DFT results

crystal; symmetry; system; functional; defect formation energy [eV]
zirconium niobium carbide ZrNbC₂; No. 166; neutral Zr vacancy defect, 28-atom cell, from the pure elements; PET-MAD-S 1.6 (machine-learned potential); 6.62
SiC; Imm2; neutral C vacancy (site 3 of 3), 30-atom cell, Si-rich; MACE-MPA-0 (machine-learned potential); 1.14